Relaxed structures from a DFT study of HfCp(NMe2)3 adsorbed on bare W(110)

They can include metastable forms and reference structures, such as a clean host or a free molecule. Learned potentials proposed many of the starting structures, and made any amorphous part.

A slab (C11H23HfN3W64), relaxed in r2SCAN+rVV10 with the first 32 atoms held:
102
Lattice="10.9511 0 0 -3.6504 10.3248 0 0 0 31" pbc="T T F"
W 0.913 1.291 5
W 3.65 1.291 5
W 6.388 1.291 5
W 9.126 1.291 5
W 0 3.872 5
W 2.738 3.872 5
W 5.476 3.872 5
W 8.213 3.872 5
W -0.913 6.453 5
W 1.825 6.453 5
W 4.563 6.453 5
W 7.301 6.453 5
W -1.825 9.034 5
W 0.913 9.034 5
W 3.65 9.034 5
W 6.388 9.034 5
W 0 0 7.235
W 2.738 0 7.235
W 5.476 0 7.235
W 8.213 0 7.235
W -0.913 2.581 7.235
W 1.825 2.581 7.235
W 4.563 2.581 7.235
W 7.301 2.581 7.235
W -1.825 5.162 7.235
W 0.913 5.162 7.235
W 3.65 5.162 7.235
W 6.388 5.162 7.235
W -2.738 7.744 7.235
W 0 7.744 7.235
W 2.738 7.744 7.235
W 5.476 7.744 7.235
W 3.669 1.31 9.441
W 7.288 6.431 9.444
W 0.919 1.287 9.482
W 6.399 1.293 9.48
W 9.147 1.277 9.498
W -0.004 3.868 9.459
W 2.731 3.878 9.469
W 5.459 3.883 9.495
W 8.216 3.861 9.479
W -0.926 6.454 9.481
W 1.813 6.46 9.498
W 4.555 6.456 9.468
W -1.812 9.024 9.5
W 0.911 9.044 9.475
W 3.653 9.041 9.457
W 6.397 9.03 9.484
W 2.773 0.034 11.62
W 5.505 0.003 11.635
W -0.893 2.564 11.638
W 1.817 2.593 11.606
W 4.571 2.571 11.607
W 0.881 5.125 11.618
W 9.132 5.13 11.63
W 6.404 5.158 11.605
W 5.459 7.738 11.604
W 8.187 7.709 11.644
W 2.748 7.781 11.616
W 4.581 10.307 11.634
W 7.312 2.572 11.655
W 3.617 5.19 11.827
W -3.573 10.262 11.801
W 0.015 7.74 11.922
C -1.865 7.65 13.712
C -2.759 8.872 13.671
C -0.436 9.51 13.698
C -1.848 10.053 13.673
N 3.722 5.106 14.031
C -0.464 8.057 14.011
H 4.378 3.084 14.197
Hf 1.902 6.433 14.188
H -2.242 6.776 14.232
H 0.335 10.099 14.19
H 1.578 0.558 14.335
H 2.607 3.324 14.323
H -1.059 4.908 14.283
H 5.096 6.697 14.319
H 7.342 8.869 14.348
H 5.825 5.076 14.36
H 4.19 8.672 14.413
C 3.579 3.747 14.584
C 4.937 5.67 14.645
H -0.057 7.74 14.974
C -0.607 4.662 15.248
H -0.568 3.563 15.298
H 3.302 9.862 15.35
N 0.706 5.249 15.354
C 3.658 8.82 15.355
N 2.557 7.886 15.492
H 3.683 3.758 15.677
H 4.858 5.655 15.742
H -1.274 5.011 16.052
H 4.373 8.717 16.188
C 1.323 4.871 16.615
H 1.451 3.782 16.693
H 2.311 5.332 16.73
C 1.854 8.16 16.735
H 1.457 9.187 16.744
H 1.016 7.478 16.883
H 0.714 5.193 17.473
H 2.522 8.066 17.604

A slab (C11H23HfN3W64), relaxed in r2SCAN+rVV10 with the first 32 atoms held:
102
Lattice="10.9511 0 0 -3.6504 10.3248 0 0 0 31" pbc="T T F"
W 0.913 1.291 5
W 3.65 1.291 5
W 6.388 1.291 5
W 9.126 1.291 5
W 0 3.872 5
W 2.738 3.872 5
W 5.476 3.872 5
W 8.213 3.872 5
W -0.913 6.453 5
W 1.825 6.453 5
W 4.563 6.453 5
W 7.301 6.453 5
W -1.825 9.034 5
W 0.913 9.034 5
W 3.65 9.034 5
W 6.388 9.034 5
W 0 0 7.235
W 2.738 0 7.235
W 5.476 0 7.235
W 8.213 0 7.235
W -0.913 2.581 7.235
W 1.825 2.581 7.235
W 4.563 2.581 7.235
W 7.301 2.581 7.235
W -1.825 5.162 7.235
W 0.913 5.162 7.235
W 3.65 5.162 7.235
W 6.388 5.162 7.235
W -2.738 7.744 7.235
W 0 7.744 7.235
W 2.738 7.744 7.235
W 5.476 7.744 7.235
W -0.015 3.852 9.435
W 3.664 9.055 9.435
W 0.913 1.282 9.474
W 3.646 1.293 9.468
W 6.37 1.312 9.482
W 9.125 1.291 9.463
W 2.742 3.865 9.496
W 5.447 3.892 9.494
W 8.187 3.882 9.482
W -0.905 6.447 9.479
W 1.833 6.447 9.484
W 4.57 6.451 9.496
W 7.297 6.456 9.468
W -1.807 9.022 9.49
W 0.921 9.029 9.479
W 6.396 9.036 9.474
W 5.473 -0.001 11.593
W 8.22 0.011 11.599
W 10.946 0.003 11.643
W 1.801 2.541 11.612
W 7.291 2.588 11.606
W 10.03 2.571 11.599
W -1.825 5.165 11.593
W -2.711 7.746 11.615
W 5.505 7.78 11.613
W -0.906 10.298 11.615
W 0.885 5.12 11.652
W 2.768 7.784 11.654
W 4.526 2.556 11.792
W 3.658 5.157 11.822
W 6.4 5.205 11.792
W 0.072 7.692 11.782
C 0.7 6.338 13.68
C 1.558 7.551 13.681
C 1.608 5.15 13.752
C 2.981 7.089 13.754
C 3.013 5.611 13.982
H 5.394 0.184 14.067
N 4.593 2.151 14.06
H 8.927 5.16 14.072
N 6.805 5.275 14.06
H 2.947 0.833 14.335
H 6.586 1.469 14.306
H 8.101 3.614 14.309
Hf 4.952 4.242 14.267
H 1.256 4.296 14.323
H -0.195 6.33 14.293
H 7.509 7.264 14.332
H 3.669 7.705 14.325
H 1.268 8.396 14.296
H 2.529 2.544 14.37
H 5.755 7.096 14.37
C 5.563 1.173 14.545
C 8.046 4.678 14.547
C 3.296 1.823 14.669
C 6.69 6.609 14.668
H 3.34 5.378 15.024
H 5.46 1.018 15.628
H 8.155 4.825 15.631
H 3.371 1.826 15.765
H 6.714 6.537 15.764
H 6.466 3.154 16.206
N 4.749 4.389 16.339
H 3.11 5.574 16.923
C 5.816 3.624 16.957
C 3.922 4.988 17.36
H 5.431 2.809 17.591
H 6.467 4.251 17.586
H 3.467 4.228 18.015
H 4.502 5.661 18.011

A slab (C11H23HfN3W64), relaxed in rev-vdW-DF2 with the first 32 atoms held:
102
Lattice="10.9873 0 0 -3.6624 10.3589 0 0 0 31.1023" pbc="T T F"
W 0.916 1.295 5.016
W 3.662 1.295 5.016
W 6.409 1.295 5.016
W 9.156 1.295 5.016
W 0 3.885 5.016
W 2.747 3.885 5.016
W 5.494 3.885 5.016
W 8.24 3.885 5.016
W -0.916 6.474 5.016
W 1.831 6.474 5.016
W 4.578 6.474 5.016
W 7.325 6.474 5.016
W -1.831 9.064 5.016
W 0.916 9.064 5.016
W 3.662 9.064 5.016
W 6.409 9.064 5.016
W 0 0 7.259
W 2.747 0 7.259
W 5.494 0 7.259
W 8.24 0 7.259
W -0.916 2.59 7.259
W 1.831 2.59 7.259
W 4.578 2.59 7.259
W 7.325 2.59 7.259
W -1.831 5.179 7.259
W 0.916 5.179 7.259
W 3.662 5.179 7.259
W 6.409 5.179 7.259
W -2.747 7.77 7.259
W 0 7.77 7.259
W 2.747 7.77 7.259
W 5.494 7.77 7.259
W 0.923 1.291 9.511
W 3.68 1.314 9.466
W 6.421 1.297 9.507
W 9.178 1.28 9.527
W -0.005 3.88 9.487
W 2.74 3.892 9.5
W 5.476 3.896 9.523
W 8.243 3.873 9.507
W -0.928 6.478 9.511
W 1.819 6.481 9.529
W 4.568 6.477 9.499
W 7.311 6.452 9.468
W -1.817 9.054 9.523
W 0.913 9.073 9.503
W 3.666 9.072 9.484
W 6.419 9.059 9.512
W 1.826 2.603 11.642
W 4.585 2.579 11.639
W 6.423 5.174 11.638
W 5.476 7.761 11.638
W 2.783 0.029 11.655
W 5.527 0.009 11.662
W -0.893 2.572 11.674
W 7.337 2.581 11.687
W 0.884 5.147 11.659
W 9.159 5.144 11.661
W 8.216 7.733 11.673
W 2.752 7.805 11.656
W 4.599 10.34 11.668
W -3.593 10.302 11.821
W 3.625 5.207 11.863
W 0.024 7.762 11.949
C -2.791 8.903 13.707
C -0.466 9.544 13.749
C -1.877 10.087 13.71
C -1.902 7.679 13.761
C -0.496 8.086 14.049
N 3.729 5.12 14.077
Hf 1.906 6.455 14.229
H 0.309 10.138 14.244
H 4.364 3.085 14.268
H -1.035 4.912 14.321
H 5.135 6.7 14.35
H -2.284 6.798 14.284
H 1.553 0.573 14.364
H 2.582 3.345 14.359
H 5.839 5.056 14.408
H 4.223 8.659 14.413
H 7.324 8.906 14.369
C 3.56 3.764 14.64
C 4.955 5.672 14.69
H -0.076 7.755 15.011
C -0.605 4.698 15.313
H 3.359 9.903 15.327
H -0.57 3.592 15.407
N 0.711 5.286 15.432
C 3.691 8.844 15.358
N 2.564 7.938 15.516
H 3.643 3.783 15.743
H 4.875 5.669 15.796
H -1.297 5.079 16.094
H 4.409 8.743 16.199
C 1.306 4.942 16.718
H 1.483 9.303 16.732
H 1.425 3.846 16.83
H 2.302 5.403 16.838
C 1.86 8.259 16.751
H 1 7.595 16.915
H 0.677 5.294 17.561
H 2.527 8.173 17.633

A slab (C11H23HfN3W64), relaxed in vdW-DF2 with the first 32 atoms held:
102
Lattice="11.2424 0 0 -3.7475 10.5994 0 0 0 31.8246" pbc="T T F"
W 0.937 1.325 5.133
W 3.747 1.325 5.133
W 6.558 1.325 5.133
W 9.369 1.325 5.133
W 0 3.975 5.133
W 2.811 3.975 5.133
W 5.622 3.975 5.133
W 8.431 3.975 5.133
W -0.937 6.625 5.133
W 1.873 6.625 5.133
W 4.684 6.625 5.133
W 7.495 6.625 5.133
W -1.874 9.274 5.133
W 0.937 9.274 5.133
W 3.747 9.274 5.133
W 6.558 9.274 5.133
W 0 0 7.427
W 2.811 0 7.427
W 5.622 0 7.427
W 8.431 0 7.427
W -0.937 2.65 7.427
W 1.873 2.65 7.427
W 4.684 2.65 7.427
W 7.495 2.65 7.427
W -1.874 5.299 7.427
W 0.937 5.299 7.427
W 3.747 5.299 7.427
W 6.558 5.299 7.427
W -2.811 7.95 7.427
W 0 7.95 7.427
W 2.811 7.95 7.427
W 5.622 7.95 7.427
W 0.948 1.317 9.733
W 3.762 1.337 9.698
W 6.567 1.328 9.723
W 9.383 1.319 9.734
W -0.004 3.971 9.706
W 2.806 3.981 9.728
W 5.603 3.988 9.748
W 8.434 3.966 9.724
W -0.954 6.632 9.742
W 4.674 6.626 9.725
W 7.482 6.611 9.699
W 0.932 9.278 9.733
W 3.751 9.28 9.704
W 6.573 9.268 9.736
W 1.867 6.627 9.761
W -1.855 9.264 9.755
W 5.645 0.008 11.927
W -0.916 2.638 11.939
W 4.695 2.644 11.911
W 1.87 2.659 11.914
W 0.91 5.265 11.947
W 6.583 5.303 11.91
W 9.371 5.271 11.924
W 5.61 7.93 11.911
W 4.693 10.574 11.931
W 2.873 0.045 11.967
W 7.505 2.639 11.954
W 8.418 7.948 12
W 2.81 7.976 11.952
W 7.477 10.566 12.008
W 3.727 5.313 12.168
W 0.058 7.914 12.206
C -2.746 9.369 14.09
C -2.031 8.056 14.179
C -1.699 10.421 14.24
C -0.57 8.321 14.401
C -0.427 9.787 14.368
N 3.818 5.242 14.497
Hf 1.974 6.553 14.611
H 7.556 9.48 14.621
H 1.831 0.796 14.652
H -1.098 5.255 14.732
H -2.492 7.235 14.718
H 0.46 10.289 14.727
H 4.471 3.212 14.771
H 2.704 3.434 14.793
H 5.235 6.827 14.77
H 5.927 5.203 14.904
H 4.258 8.816 14.879
C 3.654 3.873 15.096
C 5.047 5.821 15.135
H -0.12 7.811 15.251
H -0.732 3.848 15.729
C -0.68 4.947 15.691
H 3.352 10.056 15.739
N 0.7 5.427 15.833
C 3.697 9.011 15.792
N 2.563 8.081 15.932
H 3.69 3.927 16.191
H 4.929 5.857 16.227
H -1.323 5.341 16.495
H 4.383 8.93 16.651
C 1.243 5.002 17.139
H 1.45 9.442 17.139
H 1.292 3.906 17.215
C 1.825 8.408 17.17
H 2.251 5.396 17.299
H 0.972 7.747 17.311
H 0.614 5.364 17.965
H 2.475 8.325 18.054
